otherwise H-terminated Si(001)-(2×1), reaction B2H6(g) → BH3* + BH3(g) (dissociative adsorption; one BH3 stays on the Ga atom) at the two atoms of one dimer (bare Si and bare Ga), 2.36 nm² cell by r2SCAN+rVV10 (remark: the saddle covers only part of the step) -> d(B–Ga) at the TS (bond formed) 2.43 Å, transition-state interatomic distance of the B–B bond broken in the reaction 1.87 Å, TS bond length of the shorter of the two B–H bonds that are cleaved 1.33 Å, R(B-H) in the transition-state geometry, longer of the two bonds broken 1.69 Å, lower bound on ν‡ (imaginary mode, absolute value) 336 cm⁻¹